Computed values

When Cr(Cu) in wurtz-stannite Cu2MgSiS4 (substitution level 1/8) is calculated with hybrid DFT (HSE06), the length of lattice vector a is 7.573 Å, the lattice parameter b is 6.512 Å, the unit-cell parameter c is 6.232 Å, the mean distance between the dopant and its 4 nearest neighbours is 2.451 Å and the relative change in volume per atom is 1.245 %.